Computed values

Ti$_{2}$Ta, (10$\bar{1}$1)-oriented film, ~9 Å thick, outermost Ti replaced by Zr; r2SCAN; density of states within about 0.2 eV of the Fermi level 1.409 states/eV per atom
epsilon-Fe$_{3}$C, neutral B in an interstitial position ($\mathrm{B_{i}}$), simulation box of 24 atoms; r2SCAN; density of states within about 0.4 eV of the Fermi level 0.559 states/eV per atom; spin polarisation near the Fermi level -49.33 %; net spin moment of the cell 40.34 μB; largest spin moment on one atom 2.501 μB
Zr4Fe2As3 (space group Amm2); r2SCAN; density of states within about 0.4 eV of the Fermi level 0.567 states/eV per atom; spin polarisation near the Fermi level -30.68 %; shear modulus (Hill average) 76.03 GPa; Young's modulus (Hill average) 192.4 GPa; largest spin moment on one atom 2.459 μB; Poisson's ratio (Hill average) 0.265
Ba$_{3}$Ga$_{4}$Si$_{2}$ (space group C2/m, monoclinic), (110) surface, 12.1 Å thick film; PBEsol; work function 3.24 eV
HfO2 (space group Pca21), Sc substituting for Hf, 1 in 8; HSE06; calculated widest gap near the Fermi level 4.710 eV; calculated gap between filled and empty levels 0.949 eV; net spin moment of the cell 1 μB; largest spin moment on one atom 0.590 μB; vs experiment: undoped HfO2 (phase not stated): band gap = 5.8 eV (approximate value)
CrV$_{2}$MoN$_{4}$ (space group P3m1, trigonal); PBEsol; lowest optical phonon at the zone centre (negative if imaginary) 157.5 cm⁻¹
Zr$_{4}$TaC$_{4}$ (space group I4/m, tetragonal); HSE06 (remark: doubtful: it includes the strain energy of another functional's geometry); formation energy -0.89 eV per atom
Ti$_{3}$Ga (space group Pm$\bar{3}$n, cubic), neutral Ga vacancy (VGa), simulation box of 32 atoms; r2SCAN; mean outward shift of the defect site's first shell of neighbours 0.004 Å; largest shift of a host atom 0.021 Å
V$_{2}$Rh$_{3}$ (space group Immm, orthorhombic), (010) surface, 5.4 Å thick film; r2SCAN (remark: doubtful: it includes the strain energy of another functional's geometry); surface energy 2.73 J/m²
Sr3Al2As4 (space group C2/c); HSE06; formation energy -1.12 eV per atom
WCr2 (space group P63/mmc); r2SCAN; formation energy 0.28 eV per atom
Y$_{2}$ScRh$_{3}$ (space group P4/mmm, tetragonal), (101) surface, 9.4 Å thick film; PET-MAD-S 1.6 (machine-learned potential); surface energy 1.83 J/m²
delafossite CuInO$_{2}$ (space group R$\bar{3}$m, rhombohedral), Bi on the Cu site (BiCu), 1/7 substitution; GAM (remark: doubtful: the moment doesn't fit the electron count, so bands are partly filled on this k-mesh); net spin moment of the cell 1.477 μB; largest spin moment on one atom 0.380 μB
MgCd$_{5}$Te$_{6}$ (space group P$\bar{4}$m2, tetragonal), As on the Te site (AsTe) (site 1 of 3), 1/12 substitution; HSE06 (remark: doubtful); net spin moment of the cell 0.000 μB; largest spin moment on one atom 0.000 μB
CaPt$_{4}$Ga$_{6}$ (space group P$\bar{6}$m2, hexagonal), Ag on the Pt site (AgPt) (10-fold site), 1/12 substitution; HSE06 (remark: doubtful); substitution energy 1.78 eV
RaPdO$_{2}$ (space group Cmcm, orthorhombic), neutral Pd vacancy (VPd), simulation box of 32 atoms; SCAN (remark: doubtful: the moment doesn't fit the electron count, so bands are partly filled on this k-mesh); calculated widest gap near the Fermi level 1.122 eV; calculated gap between filled and empty levels 0.000 eV
Nb$_{2}$Cr$_{3}$C$_{2}$ (space group C2/m, monoclinic); OFR2; formation energy -0.24 eV per atom
Ag$_{2}$Te$_{2}$S (space group C2/m, monoclinic); HSE06; density of states within about 0.2 eV of the Fermi level 0.351 states/eV per atom
Hf$_{3}$Zr$_{3}$GaBi$_{2}$ (space group P$\bar{6}$2m, hexagonal), neutral Hf antisite on the Zr site (HfZr), simulation box of 27 atoms; r²SCAN+rVV10; density of states within about 0.4 eV of the Fermi level 0.380 states/eV per atom
HfV$_{2}$WN$_{2}$ (space group P4mm, tetragonal); LDA; density of states within about 0.4 eV of the Fermi level 0.556 states/eV per atom
NaMoTl$_{2}$F$_{6}$ (space group Fm$\bar{3}$m, cubic), In on the Tl site (InTl), 1/6 substitution; r2SCAN; net spin moment of the cell 9 μB; largest spin moment on one atom 1.966 μB
Mg3Cd2Zn2O7 (space group Cm); PBEsol; calculated widest gap near the Fermi level 0.784 eV; calculated gap between filled and empty levels 0.784 eV
CoNi7Ge4 (space group Pm); LDA; density of states within about 0.4 eV of the Fermi level 0.487 states/eV per atom
Sc$_{5}$Co$_{4}$Ga (space group P4/mmm, tetragonal), (101) surface, 9.2 Å thick film; HSE06; density of states within about 0.2 eV of the Fermi level 0.410 states/eV per atom; largest spin moment on one atom 1.659 μB